Calculated properties

orthorhombic Hf2NbRh6Zn3 (space group Immm, No. 71), uniaxial ε_[010] = -2.25%, ε⊥ = 0 | r²SCAN | average DOS within approximately ±0.4 eV of the Fermi level 0.401 states/eV per atom | energy relative to the unstrained structure 6.223 meV/atom | uniaxial normal stress (compression negative) -6.251 GPa